Simulation summary

bare Mo(110), reaction Mo(MeCp)(CO)2(NO) → O* + C8H7MoNO2* (Mo(MeCp)(CO)2(NO) = dicarbonyl(methylcyclopentadienyl)(nitrosyl)molybdenum) at a full inhibitor layer of acetylacetone (enol) (bound by Hacac → C5H7O2* + ½ H2; 3.3 per nm²), 1.54 nm² cell, gas at 10 Pa by transition-state theory on optB88-vdW//r2SCAN+rVV10 (remark: not checked against measurements; a higher saddle may lie on the way; a spectator ligand has slipped on or left its metal; the inhibitors move aside, over an unknown barrier; with estimated vibrations) → common logarithm of the rate coefficient for the reverse process (per second) at 250 °C -11.8
OH-terminated amorphous HfO2 (6.7 OH nm⁻²), reaction MoO2Cl2 → MoO2Cl* + Cl* at a full inhibitor layer of trimethoxy(propyl)silane (bound by Si(nPr)(OMe)3 + H* → SiC5H13O2* + CH4O; 2.5 per nm²), 1.19 nm² cell, gas at 10 Pa by transition-state theory on optB88-vdW//r2SCAN+rVV10 (remark: not checked against measurements; from a constrained structure, not a true saddle; in the adsorbed product the ligand only bridges to the surface; one patch of a glass that a learned potential made; the top may be a constrained point on the way into the layer; with estimated vibrations) → common logarithm of the rate coefficient for the reverse process (per second) at 400 °C 5.6
bare W(110), reaction C5H14NSi* + NH3 → SiMe3(NMe2) + NH2* at a full inhibitor layer of (dimethylamino)trimethylsilane (bound by SiMe3(NMe2) → SiC5H14N* + ½ H2; 2.0 per nm²), 1.48 nm² cell, gas at 10 Pa by transition-state theory on r2SCAN+rVV10 (remark: this method missed its lab check on layers' densities and losses) → common logarithm of the rate coefficient for the reverse process (per second) at 250 °C -2.1, Ea for desorption of the gaseous product (Arrhenius, 250 °C) 0.84 eV, log10(ν_des / s⁻¹) of the gaseous product at 250 °C 18.8, common logarithm of k_des in s⁻¹ for the volatile product at 250 °C 10.7, log10 of the reaction probability per surface collision at 250 °C -10.8
clean Ru(0001), reaction Ta(NMe2)5 → C10H29N5Ta* + H* (by C-H scission; Ta(NMe2)5 = pentakis(dimethylamido)tantalum) at a full inhibitor layer of aniline (bound by aniline → C6H6N* + ½ H2; 1.9 per nm²), 1.57 nm² cell, gas at 10 Pa by transition-state theory on r2SCAN+rVV10 (remark: not checked against measurements; a product has no bond to the surface, and might desorb; with estimated vibrations) → common logarithm of the rate coefficient for the reverse process (per second) at 250 °C 11.9
clean C54-TiSi2(001) surface, reaction Ru(tmm)(CO)3 → Ru(tmm)(CO)2* + CO* (Ru(tmm)(CO)3 = tricarbonyl(trimethylenemethane)ruthenium) at a full inhibitor layer of (dimethylamino)trimethylsilane (bound by SiMe3(NMe2) → SiC3H9* + C2H6N*; 1.3 per nm²), 1.57 nm² cell, gas at 10 Pa by transition-state theory on optB88-vdW//r2SCAN+rVV10 (remark: not checked against measurements; from a constrained structure, not a true saddle; the inhibitors move aside, over an unknown barrier; the slab has a lower form; with estimated vibrations) → common logarithm of the rate coefficient for the reverse process (per second) at 250 °C 11.4, log₁₀ of the forward reaction rate per surface site (s⁻¹) at 250 °C, back reaction ignored 4.2
clean TiN(100), reaction [C4H9S]* + WCl5 → Cl* + [C4H9S]WCl4 at a full inhibitor layer of butanethiol (bound by BuSH → C4H9S* + ½ H2; 5.6 per nm²), 1.78 nm² cell, gas at 10 Pa by transition-state theory on rev-vdW-DF2//r2SCAN+rVV10 (remark: not checked against measurements; from a constrained structure, not a true saddle; in the adsorbed product the ligand only bridges to the surface; other bonds change too; the reference layer relaxed to a lower form; the top may be a constrained point on the way into the layer; with estimated vibrations) → common logarithm of the rate coefficient for the reverse process (per second) at 400 °C 1.4
OH-terminated amorphous SiO2 (4.1 OH nm⁻²), reaction O-H* + Hf(MeCp)2Me(OMe) → O-Hf(MeCp)2(OMe)* + CH4 (Hf(MeCp)2Me(OMe) = methoxo(methyl)bis(methylcyclopentadienyl)hafnium) at a full inhibitor layer of acetic acid (bound by AcOH + OH* → C2H3O2* + H2O; 3.4 per nm²), 1.45 nm² cell, gas at 10 Pa by transition-state theory on HSE06-D3(BJ)//r2SCAN+rVV10 (remark: not checked against measurements; a spectator ligand has slipped on or left its metal; one patch of a glass that a learned potential made; the slab has a lower form; with estimated vibrations) → common logarithm of the rate coefficient for the reverse process (per second) at 250 °C -4.4
clean Cu(111), reaction Ta(NMe2)5 → C10H29N5Ta* + H* (by C-H scission; Ta(NMe2)5 = pentakis(dimethylamido)tantalum) at a full inhibitor layer of acetylacetone (enol) (bound by Hacac → C5H7O2* + ½ H2; 2.7 per nm²), 1.48 nm² cell, gas at 10 Pa by transition-state theory on r2SCAN+rVV10 (remark: not checked against measurements; a product has no bond to the surface, and might desorb; an unconfirmed saddle; the inhibitors move aside, over an unknown barrier; with estimated vibrations) → common logarithm of the rate coefficient for the reverse process (per second) at 250 °C 6.4
OH-terminated amorphous Al2O3 (7.2 OH nm⁻²), reaction O-H* + BCl3 → O-BCl2* + HCl, 1.11 nm² cell, gas at 10 Pa by transition-state theory on ωB97M-V//r2SCAN+rVV10 (remark: r2SCAN+rVV10 missed its lab check on sticking probabilities; a lower path may exist; one patch of a glass that a learned potential made; other bonds change too; the saddle may be that of another motion; the slab has a lower form; with estimated vibrations) → common logarithm of the rate coefficient for the reverse process (per second) at 250 °C 8.3, log10 of the reaction probability per surface collision at 250 °C 0.0
amorphous Si3N4 with 4.3 NH2 and 4.3 NH per 100 Å² of surface, reaction N-H* + Mo(NMe2)4 → N-Mo(NMe2)3* + HNMe2 (Mo(NMe2)4 = tetrakis(dimethylamido)molybdenum), 1.16 nm² cell, gas at 10 Pa by transition-state theory on rev-vdW-DF2//r2SCAN+rVV10 (remark: this method missed its lab check on sticking probabilities; a structure isn't fully relaxed; its edge-sharing tetrahedra may be unusually reactive; one patch of a glass that a learned potential made; the slab has a lower form) → common logarithm of the rate coefficient for the reverse process (per second) at 250 °C 12.5